short-circuited TiN(111)/Pca2_1-Hf0.5Zr0.5O2(001)/TiN(111) heterostructure with each electrode terminated by its N plane, 8 cation planes thick, ordered alloy, rock-salt TiN strained to fit the film, abrupt single-domain model, polarization counted from cubic fluorite, with 1/2 O added and 1/2 H added for each outermost cation at its top interface, polarized toward the top interface by RPBE on r2SCAN+rVV10 geometries (remark: the same calculation in HSE06 missed its lab check; an electrode reconstructed) -> electron barrier (interface that the polarization points away from) 1.91 eV, electron barrier (interface that the polarization points toward) 2.18 eV, hole barrier (interface that the polarization points away from) 2.24 eV, hole barrier (interface that the polarization points toward) 1.98 eV
a shorted capacitor of polar (Pca21) Hf0.5Zr0.5O2 (111) between Pt(111) electrodes, 6 cation planes thick, ordered alloy, fcc Pt strained to fit the film, abrupt single-domain model, polarization counted from cubic fluorite, with 1/2 N added for each outermost cation at its top interface, polarized away from the top interface by LDA on r2SCAN+rVV10 geometries (remark: the same calculation in HSE06 missed its lab check; an electrode reconstructed) -> electron barrier (interface that the polarization points away from) 2.46 eV, electron barrier (interface that the polarization points toward) 2.06 eV, hole barrier (interface that the polarization points away from) 1.47 eV, hole barrier (interface that the polarization points toward) 1.87 eV
short-circuited TiN(111)/Pca2_1-ZrO2(001)/TiN(111) heterostructure with each electrode terminated by its Ti plane, 8 cation planes thick, rock-salt TiN strained to fit the film, abrupt single-domain model, polarization counted from cubic fluorite, with 1 O removed for each outermost cation at its top interface, polarized away from the top interface by r2SCAN+rVV10 (remark: the same calculation in HSE06 missed its lab check; a band edge is near the Fermi level in r2SCAN+rVV10, so carriers may spill into the film; electrons in the film probably pin an interface's barrier) -> electron barrier (interface that the polarization points away from) 1.13 eV, electron barrier (interface that the polarization points toward) 0.28 eV, hole barrier (interface that the polarization points away from) 3.31 eV, hole barrier (interface that the polarization points toward) 4.16 eV
a shorted capacitor of wurtzite Al0.67Sc0.33N (0001) between Au(001) electrodes, 8 cation planes thick, ordered alloy with zigzag chains of the rarer cation, fcc Au strained to fit the film, abrupt single-domain model by HSE06 band edges on the r2SCAN+rVV10 line-up (remark: this method missed its lab check) -> electron barrier (interface that the polarization points away from) 2.36 eV, electron barrier (interface that the polarization points toward) 1.75 eV, hole barrier (interface that the polarization points away from) 1.64 eV, hole barrier (interface that the polarization points toward) 2.25 eV
short-circuited Ru(0001)/Hf0.5Zr0.5O2(111)/Ru(0001) capacitor with a polar Pca2_1 film, 6 cation planes thick, ordered alloy, hcp Ru strained to fit the film, abrupt single-domain model, polarization counted from cubic fluorite, with Mo in place of all the outermost cations and 1 O added for each outermost cation at its top interface, polarized toward the top interface by HSE06 band edges on the r2SCAN+rVV10 line-up (remark: this method missed its lab check; rough, as the potential in the film isn't linear; the film became distorted at an interface) -> electron barrier (interface that the polarization points away from) 2.43 eV, electron barrier (interface that the polarization points toward) 2.76 eV, hole barrier (interface that the polarization points away from) 3.41 eV, hole barrier (interface that the polarization points toward) 3.08 eV
shorted Ir(110)/t-ZrO2(100) (P42/nmc)/Ir(110) capacitor, 8 cation monolayers, lattice of the polar phase, pc indices, fourfold axis in the plane, pointing along the polar phase's long axis, fcc Ir pseudomorphically strained to the film, abrupt interfaces, one domain by HSE06 band edges on the r2SCAN+rVV10 line-up (remark: this method missed its lab check) -> electron barrier (mean of both interfaces) 2.31 eV, hole barrier (mean of both interfaces) 3.44 eV
short-circuited capacitor of wurtzite Al0.67Sc0.33N (0001) between a Mo(110) bottom electrode and an Al(111) top electrode, 8 cation planes thick, ordered alloy with zigzag chains of the rarer cation, bcc Mo and fcc Al strained to fit the film, abrupt single-domain model, polarized toward the top interface by LDA on r2SCAN+rVV10 geometries (remark: the same calculation in HSE06 missed its lab check) -> electron barrier (interface that the polarization points away from) 0.75 eV, electron barrier (interface that the polarization points toward) 0.76 eV, hole barrier (interface that the polarization points away from) 2.02 eV, hole barrier (interface that the polarization points toward) 2.01 eV
(0001)-oriented wurtzite Al0.67Sc0.33N between shorted (111)-oriented platinum electrodes, 8 cation planes thick, ordered alloy (minority cations in zigzag chains), epitaxially strained fcc Pt, ideally abrupt interfaces, single polar domain, Ru as the top electrode's first atomic plane, P up, toward the top interface by HSE06 band edges on the r2SCAN+rVV10 line-up (remark: this method missed its lab check) -> electron barrier (interface that the polarization points away from) 2.16 eV, electron barrier (interface that the polarization points toward) 2.18 eV, hole barrier (interface that the polarization points away from) 2.04 eV, hole barrier (interface that the polarization points toward) 2.01 eV
shorted capacitor of polar (Pca21) Hf0.5Zr0.5O2 (001) on Ti-ended TiN(111) and under Ta-ended TaN(111), 8 cation planes thick, ordered alloy, rock-salt TiN and rock-salt TaN strained to fit the film, abrupt single-domain model, polarization counted from cubic fluorite, polarized away from the top interface by TASK on r2SCAN+rVV10 geometries (remark: the same calculation in HSE06 missed its lab check; an electrode reconstructed; the film became distorted at an interface) -> electron barrier (interface that the polarization points away from) 1.26 eV, electron barrier (interface that the polarization points toward) 0.46 eV, hole barrier (interface that the polarization points away from) 4.05 eV, hole barrier (interface that the polarization points toward) 4.85 eV
(0001)-oriented wurtzite Al0.67Sc0.33N between shorted (110)-oriented molybdenum electrodes, 8 cation planes thick, ordered alloy with zigzag chains of the rarer cation, bcc Mo strained to fit the film, single domain, with 1/3 O added for each outermost cation at its top interface, polarized toward the top interface by LDA on r2SCAN+rVV10 geometries (remark: the same calculation in HSE06 missed its lab check; an interface reacted) -> electron barrier (interface that the polarization points away from) 0.71 eV, electron barrier (interface that the polarization points toward) 0.93 eV, hole barrier (interface that the polarization points away from) 2.06 eV, hole barrier (interface that the polarization points toward) 1.84 eV
polar orthorhombic Hf0.5Zr0.5O2(111) thin film (space group Pca2_1) with rhodium (111) top and bottom electrodes shorted together, 6 cation planes thick, ordered alloy, fcc Rh strained to fit the film, abrupt single-domain model, polarization counted from cubic fluorite, with 1/2 H added for each outermost cation at its top interface, polarized toward the top interface by RPBE on r2SCAN+rVV10 geometries (remark: the same calculation in HSE06 missed its lab check) -> electron barrier (interface that the polarization points away from) 1.86 eV, electron barrier (interface that the polarization points toward) 1.95 eV, hole barrier (interface that the polarization points away from) 2.28 eV, hole barrier (interface that the polarization points toward) 2.19 eV
(0001)-oriented wurtzite Al0.75Y0.25N between short-circuited nitrogen-terminated HfN(111) electrodes, 8-cation-plane alloy slab with ordered zigzag chains of the minor cation, HfN in the NaCl structure epitaxially strained to the slab, atomically abrupt contacts, no domain walls by PBEsol with a finer k-mesh on r2SCAN+rVV10 geometries (remark: the same calculation in HSE06 missed its lab check; an electrode reconstructed) -> electron barrier (interface that the polarization points away from) 2.12 eV, electron barrier (interface that the polarization points toward) 1.39 eV, hole barrier (interface that the polarization points away from) 0.65 eV, hole barrier (interface that the polarization points toward) 1.38 eV
a shorted capacitor of polar (Pca21) ZrO2 (001) between W(110) electrodes, 8 cation planes thick, bcc W strained to fit the film, abrupt single-domain model, polarization counted from cubic fluorite, with 1/2 F added for each outermost cation at its top interface, polarized toward the top interface by PBEsol on r2SCAN+rVV10 geometries (remark: the same calculation in HSE06 missed its lab check) -> electron barrier (interface that the polarization points away from) 1.32 eV, electron barrier (interface that the polarization points toward) 1.48 eV, hole barrier (interface that the polarization points away from) 2.52 eV, hole barrier (interface that the polarization points toward) 2.36 eV
(0001)-oriented wurtzite AlN between shorted (111)-oriented chromium electrodes, 8-cation-layer monodomain film, abrupt interfaces, body-centered cubic chromium strained to match by PBEsol on r2SCAN+rVV10 geometries (remark: the same calculation in HSE06 missed its lab check; an electrode reconstructed) -> electron barrier (interface that the polarization points away from) 1.78 eV, electron barrier (interface that the polarization points toward) 2.18 eV, hole barrier (interface that the polarization points away from) 2.46 eV, hole barrier (interface that the polarization points toward) 2.05 eV
shorted BaTiO3-based FeCAP (P4mm phase, (001) orientation) with Pt(001) electrodes, BaO-terminated film, 17 cation planes, fcc Pt electrodes clamped to the film lattice, abrupt monodomain model, top interface with a full layer of Sr on the outermost cation sites, polarization pointing into the bottom interface by PBEsol on r2SCAN+rVV10 geometries (remark: the same calculation in HSE06 missed its lab check) -> electron barrier (interface that the polarization points away from) 0.74 eV, electron barrier (interface that the polarization points toward) 0.96 eV, hole barrier (interface that the polarization points away from) 1.09 eV, hole barrier (interface that the polarization points toward) 0.87 eV
a shorted capacitor of tetragonal (P4mm) PbTiO3 (001) on SrO-ended SrRuO3(001) and under Al(001), 17 cation planes thick, ending in TiO2, cubic perovskite SrRuO3 and fcc Al strained to fit the film, abrupt single-domain model, polarized away from the top interface by r2SCAN+rVV10 (remark: the same calculation in HSE06 missed its lab check; an electrode reconstructed; carriers spilled into the film in r2SCAN+rVV10, so barriers and fields reflect a pinned band edge, not the interface) -> electron barrier (interface that the polarization points away from) -0.11 eV, electron barrier (interface that the polarization points toward) -0.16 eV, hole barrier (interface that the polarization points away from) 2.11 eV, hole barrier (interface that the polarization points toward) 2.16 eV
shorted PbZr0.5Ti0.5O3-based FeCAP (P4mm phase, (001) orientation) with Ag(001) electrodes, 16 cation planes thick, ending in (Zr,Ti)O2 below and PbO above, ordered alloy, fcc Ag strained to fit the film, single domain, polarized toward the top interface by TASK on r2SCAN+rVV10 geometries (remark: the same calculation in HSE06 missed its lab check; sensitive to the k-mesh) -> electron barrier (interface that the polarization points away from) 2.28 eV, electron barrier (interface that the polarization points toward) 1.39 eV, hole barrier (interface that the polarization points away from) 1.14 eV, hole barrier (interface that the polarization points toward) 2.03 eV
short-circuited Mo(110)/Hf0.5Zr0.5O2(001)/Mo(110) capacitor with a polar Pca2_1 film, thickness 8 cation planes, ordered alloy, bcc Mo electrodes strained onto the film, abrupt single-domain, P with respect to cubic fluorite, top interface with its first electrode layer replaced by Pt, P directed toward the top by TASK on r2SCAN+rVV10 geometries (remark: the same calculation in HSE06 missed its lab check; an electrode reconstructed) -> electron barrier (interface that the polarization points away from) 2.19 eV, electron barrier (interface that the polarization points toward) 3.67 eV, hole barrier (interface that the polarization points away from) 3.20 eV, hole barrier (interface that the polarization points toward) 1.72 eV
polar orthorhombic Hf0.5Zr0.5O2(111) thin film (space group Pca2_1) with iridium (111) top and bottom electrodes shorted together, 6 cation planes thick, ordered alloy, fcc Ir strained to fit the film, abrupt single-domain model, polarization counted from cubic fluorite, with 1/2 O removed and 1/2 N added for each outermost cation at its top interface, polarized toward the top interface by RPBE on r2SCAN+rVV10 geometries (remark: the same calculation in HSE06 missed its lab check) -> electron barrier (interface that the polarization points away from) 1.86 eV, electron barrier (interface that the polarization points toward) 1.55 eV, hole barrier (interface that the polarization points away from) 2.26 eV, hole barrier (interface that the polarization points toward) 2.57 eV
short-circuited IrO2(100)/Pca2_1-Hf0.5Zr0.5O2(001)/IrO2(100) heterostructure with each electrode terminated by its O plane, 8 cation planes thick, ordered alloy, rutile IrO2 strained to fit the film, abrupt single-domain model, polarization counted from cubic fluorite, with 1/2 O removed for each outermost cation at its top interface, polarized away from the top interface by spin-polarized r2SCAN+rVV10 on geometries relaxed without spin (remark: the same calculation in HSE06 missed its lab check) -> electron barrier (interface that the polarization points away from) 2.41 eV, electron barrier (interface that the polarization points toward) 1.43 eV, hole barrier (interface that the polarization points away from) 2.18 eV, hole barrier (interface that the polarization points toward) 3.15 eV
short-circuited TaN(111)/Pca2_1-Hf0.5Zr0.5O2(001)/TaN(111) heterostructure with each electrode terminated by its Ta plane, 8 cation planes thick, ordered alloy, rock-salt TaN strained to fit the film, abrupt single-domain model, polarization counted from cubic fluorite, with 1/2 O removed and 1/2 F added for each outermost cation at its top interface, polarized toward the top interface by PBEsol with a finer k-mesh on r2SCAN+rVV10 geometries (remark: the same calculation in HSE06 missed its lab check; an electrode reconstructed) -> electron barrier (interface that the polarization points away from) 0.68 eV, electron barrier (interface that the polarization points toward) 1.32 eV, hole barrier (interface that the polarization points away from) 3.37 eV, hole barrier (interface that the polarization points toward) 2.73 eV
short-circuited TiC(111)/Pca2_1-HfO2(001)/TiC(111) heterostructure with each electrode terminated by its Ti plane, monodomain film of 8 cation layers, rocksalt TiC electrodes strained to the film lattice, sharp interfaces, P relative to cubic fluorite by r2SCAN+rVV10 (remark: the same calculation in HSE06 missed its lab check; the film became distorted at an interface) -> electron barrier (interface that the polarization points away from) 1.07 eV, electron barrier (interface that the polarization points toward) 0.55 eV, hole barrier (interface that the polarization points away from) 3.85 eV, hole barrier (interface that the polarization points toward) 4.38 eV
shorted capacitor of wurtzite Al0.67Sc0.33N (0001) on Pt(111) and under Zr-ended ZrN(111), 8 cation planes thick, ordered alloy with zigzag chains of the rarer cation, fcc Pt and rock-salt ZrN strained to fit the film, abrupt single-domain model, polarized away from the top interface by LDA on r2SCAN+rVV10 geometries (remark: the same calculation in HSE06 missed its lab check) -> electron barrier (interface that the polarization points away from) 0.75 eV, electron barrier (interface that the polarization points toward) 1.87 eV, hole barrier (interface that the polarization points away from) 2.10 eV, hole barrier (interface that the polarization points toward) 0.98 eV
(0001)-oriented wurtzite Al0.67Sc0.33N between short-circuited titanium-terminated TiN(111) electrodes, 8 cation planes thick, ordered alloy with zigzag chains of the rarer cation, rock-salt TiN strained to fit the film, abrupt single-domain model, with Sc in place of all the outermost cations at its top interface, polarized toward the top interface by RPBE on r2SCAN+rVV10 geometries (remark: the same calculation in HSE06 missed its lab check; the electrode is strained by up to 5.6%) -> electron barrier (interface that the polarization points away from) 0.48 eV, electron barrier (interface that the polarization points toward) 1.30 eV, hole barrier (interface that the polarization points away from) 2.48 eV, hole barrier (interface that the polarization points toward) 1.66 eV